First-principles data

Calculations on the reaction Rh(Me-amd)(CO)2* + H* → Rh(CO)2* + HMe-amd* on Si-terminated MnP-type RhSi(011) (axes b < a < c) (HMe-amd: N,N'-dimethylacetamidine, Me-amd: N,N'-dimethylacetamidinate) with harmonic transition-state theory on r2SCAN+rVV10//rev-vdW-DF2 (remark: the same calculation in rev-vdW-DF2 missed its lab check on barriers) yield a log10(k_f/s⁻¹) at 200 °C, per site at unit coverages of 7.4, a log10(k_f/s⁻¹) at 300 °C, per site at unit coverages of 8.3, a log10(k_f/s⁻¹) at 400 °C, per site at unit coverages of 9.0 and a log10 of the reverse rate coefficient in s⁻¹ per surface site at 300 °C, for unit coverages of the reacting species of 3.0.

With r2SCAN+rVV10, we obtain for the reaction Sc(Me2amd)* + F* + H(Me2amd)(g) → Sc(Me2amd)2* + HF(g) (Me2amd = N,N'-dimethylacetamidinate) at a top Sc atom (originally bonded to 5 F) on ScF3(100) slab at its fivefold-coordinated site (surface unit cell of 1.62 nm²) (remark: not checked against measurements; a state may be metastable; crowded by its periodic images) a ΔE_uptake of the ligand of 1.40 eV.

With r2SCAN-D4//ωB97X-D3(BJ), we obtain for the gas-phase ion-pair formation e⁻ + SiF(OH)3 → Si(OH)3⁺ + F⁻ + e⁻ (remark: not checked against measurements) a 0 K thermochemical threshold energy of 10.41 eV.

With scalar-relativistic CCSD(T), we obtain for a neutral K atom interacting with a neutral Mn atom in vacuum (lowest-lying state found, central collision (b = 0), energy in the centre-of-mass frame) (remark: not checked against measurements) a distance of closest approach at 3000 eV of 0.3262 Å.

With scalar-relativistic PBE0, we obtain for a neutral H atom interacting with a neutral Ta atom in vacuum (lowest electronic state found, relative to the separated-atom limit) (remark: not checked against measurements; lacks spin-orbit coupling, which matters here) an interatomic potential at 0.45 Å of 173.7 eV, an interatomic potential at 0.5 Å of 128.2 eV, an interatomic potential at 0.6 Å of 72.09 eV, an interatomic potential at 0.7 Å of 41.93 eV, an interatomic potential at 0.8 Å of 24.85 eV and an interatomic potential at 0.9 Å of 14.65 eV.

Calculations on pseudomorphic Au/Pd(110) with rev-vdW-DF2 (remark: the same calculation in r2SCAN+rVV10 missed its lab check on wetting) yield an energy per atom to add ML 1, referenced to strain-free bulk metal (negative if wetting) of -0.49 eV, a per-atom energy of added monolayer 2 with the unstrained bulk metal as zero of -0.06 eV, a per-atom energy of added monolayer 3 with the unstrained bulk metal as zero of -0.03 eV, a difference in surface energy between the 1 ML-covered and clean substrate, film atoms referenced to the bulk metal of -0.72 J/m2, an E_b(1 ML) = (E_slab + N E_atom − E_ML/slab)/N of 3.86 eV and a ΔE_bury per atom (first ML beneath one substrate layer) of 0.27 eV.

Calculations on B on C's site in C [Fd-3m] (neutral, 1 unpaired electron, 1e20 defects/cm³, 300 K, relaxation-time approximation) with r2SCAN + T-matrix and Boltzmann transport (remark: this method missed its lab check; leaves out scattering by the defect's spin or reorientation; the change in the bonds probably reaches beyond the atoms calculated; rough, as its electronic state depends on the k-points; the force constants are rough; sensitive to a small gap between the defect's levels) yield a phonon frequency at 50% cumulative lattice thermal conductivity of 9.9 THz and a phonon mean free path Λ corresponding to a normalized cumulative thermal conductivity of 50% of 560 nm.

With RPBE ΔSCF on r2SCAN+rVV10 geometries, we obtain for an O atom (in OH; bonded to H, and to Ta of the surface) of reacted acetylacetone (enol) (split into C5H7O (on Ta) and OH (on Ta)) on adsorbate-free cubic-phase TaN(100) with structural distortion (areal coverage of 0.65 per square nanometer) (remark: its lab check passed, but had no case like this; the thin slab distorts; the surface is metastable, as it has a lower form; the slab is probably too thin, so it may be 0.4 eV off; other products may be lower) a binding energy of the O 1s photoemission line (zero at the Fermi level, calibrated using one measured line) of 531.15 eV.

Calculations on HCl on an a-Si3N4 slab with 4.3 F and 4.3 NH groups per nm² (adsorbed as the whole molecule, 0.86 per square nanometre) with RPA@PBEsol//r2SCAN+rVV10 (remark: not checked against measurements; one small patch, and a learned potential made the glass; the surface is metastable, as it has a lower form) yield a binding energy to the surface (negative if bound) of -0.27 eV.

Calculations on the reaction MoOCl4* + H2 → MoHCl4(OH)* on amorphous Al2O3 with 7.2 OH per nm², carrying the product of MoCl5 → MoCl4* + Cl* (with one of the surface's O pulled off it and onto the Mo in the product's settled form, so that the unit has no bond to the surface) (supercell area 1.11 nm², p_gas = 10 Pa) with transition-state theory on HSE06-D3(BJ)//r2SCAN+rVV10 (remark: not checked against measurements; one patch of a glass that a learned potential made; the precursor's own reaction is doubtful; the product can fall back, so it assumes a further step that takes 1 s; the slab has a lower form; with estimated vibrations) yield a lg(r_net / s⁻¹) per site, competing pathways excluded, T = 150 °C of -22.1, a lg(r_net / s⁻¹) per site, competing pathways excluded, T = 250 °C of -20.0, a lg(r_net / s⁻¹) per site, competing pathways excluded, T = 350 °C of -18.7 and a lg(r_net / s⁻¹) per site, competing pathways excluded, T = 450 °C of -17.7.

Calculations on Er-doped, O-deficient anatase TiO2 (2 Er_Ti + 1 V_O in 16 f.u.) (lowest-energy configuration found, zero stress) with r2SCAN+rVV10 (remark: this method missed its lab check; the rutile cell can't hold a distortion that may lower it; the anatase cell is probably only metastable; these methods wrongly put other TiO2 phases below rutile) yield a total energy referenced to the rutile polymorph of 6.9 meV per formula unit.

Calculations on the reaction O-H* + HfCl4 → O-HfCl3* + HCl at a full inhibitor layer of (dimethylamino)trimethylsilane (bound by SiMe3(NMe2) + H* → SiC3H9* + C2H7N; 3.0 per nm²) on hydroxylated monoclinic ZrO2(-111), with 4.5 bridging OH per nm² (1.33 nm² cell, gas at 10 Pa) with transition-state theory on optB88-vdW//r2SCAN+rVV10 (remark: not checked against measurements; a higher saddle may lie on the way; from a constrained structure, not a true saddle; the separated products may be too high; the true top may be higher; with estimated vibrations) yield a lg(r_net / s⁻¹) per site, competing pathways excluded, T = 150 °C of -19.6, a lg(r_net / s⁻¹) per site, competing pathways excluded, T = 250 °C of -15.4 and a lg(r_net / s⁻¹) per site, competing pathways excluded, T = 350 °C of -12.5.